Calculated properties

According to transition-state theory on optB88-vdW//r2SCAN+rVV10, the reaction C6H4N3* + H* → benzotriazole at a full inhibitor layer of benzotriazole (bound by benzotriazole + OH* → C6H4N3* + H2O; 4.2 per nm²) on non-crystalline HfO2 with 6.7 surface OH groups per square nanometer (slab cell with a surface area of 1.19 nm²) (remark: r2SCAN+rVV10 missed its lab check on layers' densities and losses; one patch of a glass that a learned potential made; the loss may only thin the layer) has a lg(r_net / s⁻¹) per site, competing pathways excluded, T = 150 °C of 0.4, a lg(r_net / s⁻¹) per site, competing pathways excluded, T = 250 °C of 3.6, a lg(r_net / s⁻¹) per site, competing pathways excluded, T = 350 °C of 5.7 and a lg(r_net / s⁻¹) per site, competing pathways excluded, T = 450 °C of 7.2.
According to r2SCAN+rVV10, tetrakis(dimethylamido)hafnium adsorbed on a full inhibitor layer of 1,2-ethanedithiol (bound by ethanedithiol → C2H5S2* + ½ H2; 3.4 per nm²), less one molecule per cell, on bare (110) face of tungsten (slab cell with a surface area of 1.48 nm²) has a minimum H(molecule)–W(surface) distance of 2.89 Å, a height of the precursor Hf atom above the topmost heavy atom of the undisturbed layer of 2.5 Å and a net Bader charge of the adsorbed molecule of -0.05 e.
At the transition-state theory on rev-vdW-DF2//r2SCAN+rVV10 level, the reaction [C4H7O2]* + MoO2Cl2 → Cl* + [C4H7O2]MoO2Cl* at a full inhibitor layer of butanoic acid (bound by nPrCOOH → C4H7O2* + ½ H2; 5.6 per nm²) on clean TiN (100) facet (cell footprint 1.78 nm², gas pressure set to 10 Pa) (remark: not checked against measurements; from a constrained structure, not a true saddle; in the adsorbed product the ligand only bridges to the surface; the constraint may raise the top; with estimated vibrations) shows a log10 of the backward rate constant (s⁻¹) at 400 °C of 7.7.
At the transition-state theory on rev-vdW-DF2//r2SCAN+rVV10 level, H2O adsorbed on a full inhibitor layer of trimethylamine (bound by NMe3 → C3H8N* + ½ H2; 3.2 per nm²) on bare Ru(0001) (1.57 nm² cell) (remark: r2SCAN+rVV10 missed its lab check on layers' densities and losses; includes a rearrangement of the surface) shows an Arrhenius activation energy E_a,des for desorption of the intact molecule, T = 250 °C of 0.40 eV, a common logarithm of k_des in s⁻¹ for the molecularly adsorbed species leaving intact at 150 °C of 10.0, a common logarithm of k_des in s⁻¹ for the molecularly adsorbed species leaving intact at 250 °C of 11.0, a common logarithm of k_des in s⁻¹ for the molecularly adsorbed species leaving intact at 350 °C of 11.6 and a common logarithm of k_des in s⁻¹ for the molecularly adsorbed species leaving intact at 450 °C of 12.0.
At the rev-vdW-DF2//r2SCAN+rVV10 level, the reaction HfCp(NMe2)3 → Hf(C5H5)(NMe2)2* + NMe2* (HfCp(NMe2)3 = (cyclopentadienyl)tris(dimethylamido)hafnium) at a full inhibitor layer of thiophene (bound by thiophene → C4H3S* + ½ H2; 4.7 per nm²) on bare (111) face of copper (slab cell with a surface area of 1.48 nm²) (remark: not checked against measurements; from a constrained structure, not a true saddle; the inhibitors move aside, over an unknown barrier) shows a ΔE_TS (vs. separated reactants) of 3.11 eV, an E_TS − E_IS, with the adsorbed state as initial state (IS) of 3.67 eV and a transition-state energy difference between the inhibited and uninhibited surfaces (inhibited − uninhibited, each at its best site) of 3.31 eV.
According to transition-state theory on rev-vdW-DF2//r2SCAN+rVV10, triisobutylaluminium adsorbed on a full inhibitor layer of (dimethylamino)trimethylsilane (bound by SiMe3(NMe2) + H* → SiC3H9* + C2H7N; 2.8 per nm²) on non-crystalline SiO2 with 4.1 surface OH groups per square nanometer (cell footprint 1.45 nm², gas pressure set to 10 Pa) (remark: not checked against measurements; one patch of a glass that a learned potential made; the slab has a lower form; with estimated vibrations) has a common logarithm of the fraction of sites occupied by the intact molecule at equilibrium at 250 °C, disregarding reactions of -10.0.